{"compound": "Ga_As near the HfO2/GaAs(110) interface", "system": "depth 7.3 Å into GaAs from interface 1 (top GaAs(110)/HfO2 interface), bonded to 4 Ga", "method": "HSE06", "remark": "one site in one model; this method missed its lab check", "ε_vert(-1→-2) − E_VBM(GaAs) [eV]": 0.92, "relaxation energy after the vertical transition from charge -1 to -2 [eV]": 0.25, "ε_vert(-2→-1) − E_VBM(GaAs) [eV]": 0.45, "relaxation energy after the vertical transition from charge -2 to -1 [eV]": 0.22, "total mass-weighted displacement, -1/-2 [amu^½ Å]": 3.1}